First-principles data

an O vacancy near the interface of HfO2 on GaN(0001), 3.5 Å into the amorphous HfO2 from interface 2, the N face, (000-1), of GaN against HfO2, at a site bonded to 4 Hf / HISS (remark: one site in one model; shallow levels aren't counted; includes a wider rearrangement of the stack; a nearby site is lower; a lower state of another sort isn't counted; a lower structure may be missing) / stable charge across the gap of GaN: 2 e
oxygen vacancy with an added fluorine atom near the interface of Al2O3 deposited on GaN(0001), 4.8 Å into the amorphous Al2O3 from interface 1, the Ga face, (0001), of GaN against Al2O3 / r2SCAN meta-GGA (remark: one site in one model; shallow levels aren't counted) / stable charge across the gap of GaN: 1 e
Sb-for-Si substitution at a Si dangling bond with three N back-bonds near the interface of Si3N4 on polar GaN surfaces, 1.0 Å into the amorphous Si3N4 from interface 2, the N face, (000-1), of GaN against Si3N4 / HISS (remark: one site in one model; shallow levels aren't counted) / stable charge across the gap of GaN: 0.00 e